Calculations on gaseous AlH(NH3) (name: amminehydridoaluminium) with binary-encounter-Bethe (BEB) theory on Hartree-Fock orbitals with an ωB97M-V threshold (remark: not checked against measurements) yield an electron-impact ionization rate constant (Maxwellian EEDF, T<sub>e</sub> = 2 eV) of 1.9e-15 m³/s, an electron-impact ionization rate constant (Maxwellian EEDF, T<sub>e</sub> = 3 eV) of 8.1e-15 m³/s, an electron-impact ionization rate constant (Maxwellian EEDF, T<sub>e</sub> = 5 eV) of 2.9e-14 m³/s and an electron-impact ionization rate constant (Maxwellian EEDF, T<sub>e</sub> = 10 eV) of 9.3e-14 m³/s.
Calculations on the H-Ge pair (H<sub>i</sub>–Ge<sub>Al</sub>) in wurtzite AlN (in its lowest form at each charge) with DD-r2SCAN (remark: not checked against measurements) yield an Ω<sub>rel</sub> at q = 0 of 3.6 Å³, a strain derivative of the formation energy in charge state 0 under tensile biaxial strain in the (001) plane of -4 meV/%, a dE_f/dε for uniaxial stress ∥ [100] (ε > 0 in tension, q = 0, min. over orientations) of -4 meV/% and a maximum ∂E<sub>form</sub>/∂ε over orientations, uniaxial tension along [100] with lateral relaxation, charge state 0 of 0 meV/%.
With rev-vdW-DF2//r2SCAN+rVV10, we obtain for the etch step (*O)GeF3 + HCl(g) → *OH + GeClF3(g) (HCl breaking the last Ge-O back bond; once the site has reacted with 2 HF; Ge in place of the reacting Si atom; the site also has a dative bond to *OH) on α-cristobalite SiO<sub>2</sub>(101) slab terminated by 4.9 single Si–OH groups per nm² of surface (1.63 nm² cell) (remark: not checked against measurements) an adsorption energy E<sub>ads</sub> before reaction (negative = exothermic) of -0.36 eV, a reaction energy from separated reactants to separated products of -0.14 eV, a reaction energy from separated reactants to separated products at the most favorable site found of -0.30 eV and an energy of the adsorbed products relative to the separated reactants of -0.59 eV.
With r2SCAN + Boltzmann transport with a constant relaxation time, we obtain for SrIr2B2 (Fddd) (r2SCAN structure, axes a < b < c) (remark: this method missed its lab check on Hall coefficients for a constant mean free path; the mean Hall coefficient's sign depends on the scattering that is assumed; so anisotropic that a polycrystal's value can lie far from the mean) a low-field ordinary Hall constant at 295 K for a field applied along the a direction (positive if hole-like) of 14.8 ×10⁻¹⁰ m³/C, a 295 K ordinary Hall coeff. (low field, B along b, − for electrons, + for holes) of -0.918 ×10⁻¹⁰ m³/C, an ordinary Hall coefficient R<sub>0</sub> in the low-field limit (T = 295 K, H ∥ c, negative for electrons) of -15.6 ×10⁻¹⁰ m³/C and an ordinary Hall coefficient R<sub>0</sub> in the weak-field limit at 295 K, averaged over directions (negative for electron-like carriers) of -0.580 ×10⁻¹⁰ m³/C.
With r2SCAN+rVV10, we obtain for Rh (single atom) / free-standing pristine 1L 1T-HfSe<sub>2</sub> (where it lands, in a periodic sheet of 48 atoms) an E<sub>HOMO</sub> − E<sub>vac</sub> (atom side) of -5.43 eV and a LUMO level, with the atom-side vacuum level as zero of -5.21 eV.
With rev-vdW-DF2 with HSE06 band edges, we obtain for Sn on Te's site in trigonal Te (P3121) (with the pure elements as reservoirs) (remark: an unsure finite-size correction; not checked against measurements) a defect formation enthalpy with the Fermi energy at midgap of 0.21 eV and a defect charge state q (E<sub>F</sub> at midgap) of -2 e.
With r2SCAN+rVV10//rev-vdW-DF2, we obtain for RuOF3* dissociation to RuF3* + O* at the (0001) surface of ruthenium (remark: the same calculation in rev-vdW-DF2 missed its lab check) an activation energy (E<sub>a</sub>) relative to the adsorbed reactant state of 0.51 eV.
Calculations on P on N's site in α-Si3N4 (P31c) (on the 6c site with 3 Si neighbours at a mean 1.73 Å) with DD-RSH-CAM yield an ε(2+/+) − E<sub>v</sub> of 1.24 eV, an E<sub>c</sub> − ε(2+/+) of 6.01 eV, an ε(+/0) − E<sub>v</sub> of 1.63 eV, an E<sub>c</sub> − ε(+/0) of 5.62 eV, an ε(0/2-) − E<sub>v</sub> of 5.68 eV and an E<sub>c</sub> − ε(0/2-) of 1.58 eV.
With HSE06+D3(BJ), we obtain for a Se vacancy with added F near the interface of amorphous HfO2 on monolayer WSe2 (1.6 Å into the monolayer WSe2 from interface 1) (remark: one site in one model; includes a wider rearrangement of the stack; its depth differs with its charge; not checked against measurements) a passivation reaction energy (negative if exothermic) exchanging atoms with F2 molecules (Fermi level at mid-gap of monolayer WSe2) of -4.47 eV and a passivation reaction energy (negative if exothermic) from HF, releasing 1/2 H2 (Fermi level at mid-gap of monolayer WSe2) of -1.57 eV.
Calculations on gaseous Mo(EtCp)(CO)⁺ (triplet, cation of: carbonyl(ethylcyclopentadienyl)molybdenum) with ωB97X-D3(BJ) yield a stockholder (Hirshfeld) charge on Mo of 0.59 e, a sum of Hirshfeld atomic charges over the ethylcyclopentadienyl ligand of 0.38 e, a q<sub>Hirshfeld</sub>(CO) of 0.03 e, a Hirshfeld spin population on the Mo atom of 1.68, a Hirshfeld spin population on the ethylcyclopentadienyl ligand of 0.20 and a sum of Hirshfeld spin populations on C and O of the carbonyl ligand of 0.13.
With PBEsol (partly with r2SCAN force constants) + T-matrix and Boltzmann transport, we obtain for a vacancy on O's site in wurtzite ZnO (P63mc) (charge +2, no free-carrier scattering, 1e20 defects/cm³) (remark: the same calculation in r2SCAN missed its lab check on dopants that give free carriers; the defect's scattering is probably a little low; a lower structure may have been missed; this charge state may not be the stable one) a lattice thermal conductivity perpendicular to the c axis at 300 K of 25.7 W m⁻¹ K⁻¹ and a phonon thermal conductivity parallel to the c-axis at T = 300 K of 28.4 W m⁻¹ K⁻¹.
Calculations on fluorine incorporated in place of oxygen in an amorphous Ga-Zn-O network (Ga-to-Zn ratio of 1 to 5) (at an O site originally bonded to Ga at 1.82 Å, Zn at 1.96 Å, Zn at 2.02 Å, Zn at 2.38 Å) with HISS (remark: a learned potential made the glass; not checked against measurements; one site in one model) yield an E<sub>c</sub> − ε(+/-) of 0.01 eV.
Calculations on polar orthorhombic (Pca2_1) ZrO<sub>2</sub>, Y on 6.25% of cation sites, Ga on 6.25% of cation sites, compensating O vacancies on 3.12% of O sites (stress-free, one quasi-random Zr28Y2Ga2O62 cell) with r2SCAN meta-GGA (remark: not checked against measurements) yield an a-axis length of 5.270 Å, a b lattice parameter of 5.092 Å and a c-axis lattice constant of 5.107 Å.
With optB88-vdW//r2SCAN+rVV10, we obtain for the reaction pyrrole → C4H4N* + H* (by C-H scission, on the surface's metal atoms) on bare TiN(100) (1.16 nm² cell) (remark: r2SCAN+rVV10 missed its lab check on barriers) a transition-state energy relative to the adsorbed state of 1.72 eV and a saddle-point energy relative to the isolated reactants of 0.95 eV.
Calculations on the reaction Rh(CF3C(O)CC(CF3)O)* → Rh* + CF3C(O)CC(CF3)O* on Rh(111) with RPBE//rev-vdW-DF2 yield an activation energy (E<sub>a</sub>) relative to the adsorbed reactant state of 0.24 eV.
With LAK on r2SCAN geometries, we obtain for an O atom (bonded to 2 In, 1 Ga and 1 Zn at 1.92 to 2.29 Å) in amorphous oxide with a metal composition of In:Ga:Zn = 2:2:1 (defect-free, quenched sample 5) (remark: such values missed their lab check; a learned potential made the glass) a C_Q(¹⁷O) of -2.34 MHz.